Simulation summary

When BaTa2O6 [C2/m] is calculated with r2SCAN meta-GGA, the Ba-projected mean phonon frequency is 94 cm⁻¹, the Ta-projected mean phonon frequency is 183 cm⁻¹ and the O-projected mean phonon frequency is 447 cm⁻¹.
We ran r2SCAN meta-GGA on V$_2$GaC [P6$_3$/mmc] (evaluated at temperature T = 300 K) (remark: metallic, and in good metals electrons carry most of the heat; the lattice part leaves out scattering by electrons, so may be too high) and found that its electron thermal conductivity k$_e$ at room temperature (WF law) is 34 W/(m·K), its lattice contribution to the thermal conductivity is 22 W/(m·K), its κ$_{lat}$ without phonon-isotope scattering is 23 W/(m·K), its lattice thermal conductivity of a polycrystal with 100 nm grains is 14 W/(m·K), its lattice thermal diffusivity is 8.0 mm²/s, its isochoric heat capacity per unit volume is 2.75 MJ/(m³ K) and its C$_v$-weighted anharmonic phonon linewidth as % of frequency is 0.50.